DFT results

PBEsol ΔSCF on r2SCAN+rVV10 geometries run on clean (100) surface of germanium with p(2×2) ordering of buckled dimers, C atom (in C9H17N2Zr; bonded to 3 H and N; one of 4 alike) of the adsorbed product of the step ZrCp(NMe2)3 → Zr(C5H5)(NMe2)2* + NMe2*, coverage 0.78 per nm² (remark: its lab check passed, but had no case like this; the product may have lower forms) finished: C 1s core-level binding energy (CLBE, from the surface's pre-adsorption vacuum level, aligned to one measured peak) = 290.49 eV
rev-vdW-DF2 run on CH3C(CH2)N* → CH3CN* + CH2* on N-precovered, Si-terminated CoSi2(111) (5.4 N/nm²), 1.12 nm² cell (remark: this method missed its lab check on clean surfaces' barriers; the layer has a lower arrangement that the search missed; the barrier may be too high, as the path starts above the reactants' lowest state; the surface itself rearranges; may include a further rebuilding of the surface; the layer is metastable) finished: change in transition-state energy from the clean surface, with both energies relative to the gas = 0.13 eV
HSE06 (relaxed in HSE06) run on Cl_O defect in a-In-Zn-O (In/Zn = 1/2), at an O site originally bonded to Zn at 1.96 Å, Zn at 2.03 Å, In at 2.06 Å, In at 2.46 Å, Fermi level at the conduction band minimum, against ½Cl2 and ½O2 (remark: a learned potential made the glass; not checked against measurements; one site in one model; includes a lasting rearrangement of the glass) finished: formation energy in charge state +1 = 0.92 eV
r2SCAN with half a core hole run on InGaZnO4 in the amorphous phase, O atom (neighbours Ga at 1.84 Å (which has 4 O), Zn at 2.02 Å (4 O), In at 2.11 Å (5 O); 3.22 Å from the defect) at an O vacancy (charge +2; the missing O was bonded to 4 Zn; nearest metals Zn at 2.3 Å, Zn at 2.4 Å, Zn at 2.4 Å, Zn at 3.3 Å and Zn at 3.4 Å), 1 eV broadening, energy scale calibrated to ZnO's measured peak (remark: such values missed their lab check; a learned potential made the glass) finished: O K-edge onset energy (σ = 0.25 Mb) = 531.70 eV, O K-edge absorption centroid position in the 528–548 eV window = 538.87 eV, photon energy of the 1st of 3 absorption maxima at the oxygen K edge = 534.4 eV, E_peak (O K-edge XAS, 2nd of 3 peaks) = 539.3 eV, energy position of peak 3 of 3 in the O K-edge absorption spectrum = 544.7 eV
r²SCAN run on GaN, Mn incorporated on the Ga sublattice complexed with Si incorporated on the Ga sublattice, in its lowest form at each charge (remark: the pair may not be bound; not checked against measurements) finished: lowest eigenvalue of the elastic dipole tensor in charge state +2, with the Fermi level at the VBM (positive for lattice expansion) = -11.9 eV, intermediate principal component of the defect elastic dipole in charge state +2, Fermi energy at the valence-band maximum, positive for a defect that expands the host = -5.0 eV, elastic dipole tensor, max. principal value (q = +2, EF at VBM, > 0 for expansion) = 1.5 eV
rev-vdW-DF2 run on NO on the (0001) surface of ruthenium precovered with 9.8 CO species per nm², 1.02 nm² cell finished: net QTAIM charge on the adsorbate = -0.55 e, work-function difference between the surface with and without the adsorbate = -0.01 eV, top harmonic vibrational frequency of the adsorbed species = 1463 1/cm
HISS run on m-HfO2, C incorporated on the O sublattice complexed with Sn incorporated on the Hf sublattice, on the O site with 3 Hf neighbours at a mean 2.08 Å, net spin 0 μB at charge +2 and 1 μB at charge +1, in a metastable form at charge +2 (remark: a lower electronic state was found; one charge is never the lowest (negative U); such values missed their lab check) finished: E(q = +2, Req of q = +1) − E(q = +2, Req of q = +2) = 1.39 eV, Huang–Rhys factor S for relaxation in charge state +2 from the geometry of charge state +1 = 36, effective mode energy in charge state +2, one-dimensional +2/+1 configuration coordinate = 34 meV, E(q = +1, Req of q = +2) − E(q = +1, Req of q = +1) = 1.42 eV, Huang–Rhys factor S for relaxation in charge state +1 from the geometry of charge state +2 = 37, effective mode energy in charge state +1, one-dimensional +2/+1 configuration coordinate = 34 meV
HSE06-D3(BJ)//r2SCAN+rVV10 with a ωB97M-V cluster correction run on α-cristobalite SiO2(101) slab with 4.9 single Si–OH groups per square nanometer of surface, reaction O-SiCl3* + H2 → O-SiHCl2* + HCl (co-reactant's ligand exchange; following O-H* + SiCl4 → O-SiCl3* + HCl; the grafted Si is bonded to one O of the surface), 1.63 nm² cell (remark: not checked against measurements) finished: reactant adsorption energy (negative if bound) = -0.08 eV, E(separated products) − E(separated reactants) = 0.86 eV, energy of the adsorbed products relative to the separated reactants, prior to desorption = 0.65 eV, E_des of the gas-phase product = 0.21 eV